Calculated properties

Cs2TlBiBr6 [#225], ε_biax = -2.4% in the (001) plane, all other strains zero by DFT (PBE) => m_h* (harmonic average over directions) 0.148 m_0, total energy per atom referenced to zero strain 6.753 meV atom⁻¹, avg. in-plane stress (+ = tension) -1.064 GPa
Sc2In3YN6 [#8] by PW91 (remark: doubtful) => m_h* (harmonic average over directions) 0.836 m_0
CdZnSn2O6 [#146], ε_biax = -2.25% in the (10-10) plane, all other strains zero by DFT (PBE) (remark: doubtful) => m_h* (harmonic average over directions) 2.748 m_0
BaSc2SnO6 [R32] by DFT (PBEsol) (remark: doubtful) => m_h* (harmonic average over directions) 1.425 m_0
bütschliite K2CaC2O6, ε_biax = +3% in the (0001) plane, all other strains zero by PBE+D4 => m_h* (harmonic average over directions) 2.552 m_0
TaVO5 [#62] by r2SCAN meta-GGA (remark: doubtful) => m_h* (harmonic average over directions) 1.998 m_0
bismuth scandium oxide (BiScO3) [#161], ε_biax = -1.5% in the (0001) plane, all other strains zero by mBJ => m_h* (harmonic average over directions) 1.924 m_0
GaAlSe3 [Cm] by DFT (PBE) => m_h* (harmonic average over directions) 0.874 m_0
ordered Cd0.25Mg0.75O [#6] by DFT (PBEsol) => m_h* (harmonic average over directions) 1.186 m_0
Ga3PAs2 [Cmc21] by mBJ => m_h* (harmonic average over directions) 0.264 m_0
NaLiMn2O4 [#3] by DFT (PBEsol) => m_h* (harmonic average over directions) 0.898 m_0, maximum site-projected spin moment 2.991 Bohr magnetons
MgCd2ZnS4 [#156], uniaxial strain ∥ [1-100]: +1% by r2SCAN meta-GGA => m_h* (harmonic average over directions) 0.534 m_0, total energy per atom referenced to zero strain 0.357 meV atom⁻¹, axial stress under uniaxial loading (tensile positive) 0.563 GPa
titanium orthosilicate (TiSiO4) [#3] by DFT (PBEsol) (remark: doubtful) => m_h* (harmonic average over directions) 2.259 m_0
BaSrZr2O6 [Cmmm] by r2SCAN meta-GGA (remark: doubtful) => m_h* (harmonic average over directions) 1.267 m_0
ordered Ga0.2Al0.8P [#44], uniaxial strain ∥ [010]: +1% by DFT (PBE) => m_h* (harmonic average over directions) 0.319 m_0, total energy per atom referenced to zero strain 0.803 meV atom⁻¹, axial stress under uniaxial loading (tensile positive) 1.227 GPa
Y3Sc2In3N8 [#8] by DFT (PBEsol) => m_h* (harmonic average over directions) 0.507 m_0
tetragonal barium metatitanate [#99], -1.5% isotropic strain within the (100) plane by DFT-LDA => m_h* (harmonic average over directions) 1.078 m_0, total energy per atom referenced to zero strain 5.919 meV atom⁻¹, avg. in-plane stress (+ = tension) -5.477 GPa
α-calcium difluoride, +2.25% [001]/[110] shear strain by DFT (PBEsol) (remark: doubtful) => m_h* (harmonic average over directions) 1.903 m_0
Cu2ZnTiS4 [#121] by rev-vdW-DF2 (remark: doubtful) => m_h* (harmonic average over directions) 2.380 m_0
arsenopyrite (iron arsenide sulfide), ε_biax = +2% in the (100) plane, all other strains zero by DFT-LDA => m_h* (harmonic average over directions) 1.668 m_0
HfSiC2 [#156], -1.5% isotropic strain within the (11-20) plane by PBE+SOC (remark: doubtful) => m_h* (harmonic average over directions) 0.860 m_0
Sr2InTaO6 [#87] by DFT (PBEsol) (remark: doubtful) => m_h* (harmonic average over directions) 2.558 m_0
ordered Sr0.5Ca0.5O [#187], uniaxial strain ∥ [1-100]: -1% by WC => m_h* (harmonic average over directions) 0.797 m_0
Ba2PbSn3O9 [P4/mmm], at 5 GPa by r2SCAN meta-GGA (remark: doubtful) => m_h* (harmonic average over directions) 1.450 m_0
GeZrO3 [#87], pressurized to 0.5 GPa by DFT (PBE) => m_h* (harmonic average over directions) 1.604 m_0
OsPSb [#31] by DFT (PBEsol) => m_h* (harmonic average over directions) 0.863 m_0
ScGaAl2O6 [#146] by TPSS => m_h* (harmonic average over directions) 1.671 m_0
ordered W0.5Mo0.5Se2, two-dimensional structure, uniaxial Δa/a_0 = +0.75%, with a the shortest lattice vector by DFT (PBE) => m_h* (harmonic average over directions) 0.535 m_0, total energy per atom referenced to zero strain 0.597 meV atom⁻¹, uniaxial stress as force per unit width (positive for tension) 0.808 N/m
B1 lithium chloride, pressurized to 6 GPa by GLLB-SC (remark: doubtful) => m_h* (harmonic average over directions) 1.123 m_0
ZrSn2S5Se [#156] by PBE+D3(BJ) => m_h* (harmonic average over directions) 0.623 m_0
Hg2ZnTe3 [#5] by r²SCAN+SOC => m_h* (harmonic average over directions) 0.510 m_0, G_VRH 13.15 GPa, VRH Young's modulus 32.59 GPa, ν_VRH 0.239, v_L (polycrystal) 2.241 km/s
lithium metathioborate (LiBS2) [#122] by DFT (PBE) => m_h* (harmonic average over directions) 0.498 m_0